{"formula": "NaAlI4", "sg": "I-4", "xc": "HSE06", "remark": "doubtful", "m_h* (harmonic average over directions) [mₑ]": 2.210}
{"formula": "Nb2TaMo", "sg": "Fm-3m", "xc": "optB86b-vdW", "computed band gap E_g [eV]": 0.00}
{"formula": "SnCd3Te4", "sg": "I-42m", "xc": "PBEsol", "remark": "without LO-TO splitting", "highest optical phonon frequency at Γ [1/cm]": 145}
{"formula": "Mo2GaC MAX phase", "sg": "P63/mmc", "case": "+2% uniaxial strain along [1-100]", "xc": "AM05", "average volume per atom [Å3/atom]": 13.1}
{"formula": "AgCu8", "sg": "I4/mmm", "xc": "PET-OMAD-S (machine-learned potential)", "remark": "without LO-TO splitting", "highest optical phonon frequency at Γ [1/cm]": 250}
{"formula": "delafossite PdCoO2", "sg": "R-3m", "case": "(0001) in-plane biaxial strain of +2.4%", "xc": "r2SCAN", "average volume per atom [Å3/atom]": 10.6}
{"formula": "Ba2GaAl7", "sg": "P-4m2", "xc": "PBEsol", "ΔH_f [eV per atom]": -0.28}
{"formula": "Cs2ZnGeTe4", "sg": "I-42m", "case": "cell parameters taken from Cs2ZnSnTe4", "xc": "GW (G0W0@PBE)", "computed direct gap E_g,dir [eV]": 2.283}
{"formula": "Na3HgF6", "sg": "R3", "xc": "PBEsol", "remark": "doubtful: the average over energy may be far from the value at the Fermi level itself, and can even change the other way", "density of states within about 0.2 eV of the Fermi energy [states/eV per atom]": 1.021}
{"formula": "TaTe2H", "sg": "R3m", "xc": "rVV10", "average volume per atom [Å3/atom]": 21.4}
{"formula": "Ga2Al3N5", "sg": "R3m", "xc": "r2SCAN", "remark": "doubtful", "phonon thermal conductivity along the c-axis at 300 K [W/mK]": 58.45}
{"formula": "tetragonal SiS2", "sg": "I-42d", "xc": "r2SCANh", "computed band gap E_g [eV]": 4.17}
{"formula": "Na2ZnSnS4", "sg": "I-42m", "xc": "N12-SX", "computed band gap E_g [eV]": 2.67, "experimental value": "Na2ZnSnS4 (tetragonal, I-4): band gap 3.1 eV"}
{"formula": "WNi3Pt", "sg": "Cm", "xc": "PBEsol", "average volume per atom [Å3/atom]": 12.3}
{"formula": "Sr2SnO4", "sg": "Cmce", "case": "(100) in-plane biaxial strain of -3%", "xc": "mBEEF", "average volume per atom [Å3/atom]": 14.6}
{"formula": "PF5", "sg": "P6_3/mmc", "case": "at a pressure of 0.5 GPa", "xc": "vdW-DF2", "remark": "doubtful: the differences between the cells may be largely numerical noise or rounding", "lowest zone-center optical phonon frequency (negative if imaginary) [1/cm]": 82.04}
{"formula": "Al3GaSb2Bi2", "sg": "Fmm2", "xc": "PET-OMat-S (machine-learned potential)", "average volume per atom [Å3/atom]": 31.9}
{"formula": "SrTiSb", "sg": "I4/mmm", "case": "(110) in-plane biaxial strain of +1%", "xc": "MACE-MPA-0 (machine-learned potential)", "remark": "without LO-TO splitting", "highest optical phonon frequency at Γ [1/cm]": 164}
{"formula": "CsKAuP", "sg": "P2_1/m", "case": "at a pressure of 2 GPa", "xc": "PBEsol", "lowest zone-center optical phonon frequency (negative if imaginary) [1/cm]": 42.03}
{"formula": "InGaS2", "sg": "I4/mcm", "xc": "LMBJ", "conduction-band effective mass [mₑ]": 0.24}
{"formula": "AgAcPb2Se4", "sg": "I4/mmm", "xc": "SevenNet-l3i5 (machine-learned potential)", "bulk modulus B_0 [GPa]": 42}
{"formula": "Al3P2As", "sg": "Imm2", "case": "at a pressure of 3 GPa", "xc": "rSCAN", "computed direct gap E_g,dir [eV]": 1.860}
{"formula": "Ge2Sn", "sg": "Imm2", "xc": "PBEsol", "remark": "without LO-TO splitting", "highest optical phonon frequency at Γ [1/cm]": 262}
{"formula": "Cu2TlAlSe2S2", "sg": "P1", "xc": "HSE06", "conduction-band effective mass [mₑ]": 0.15}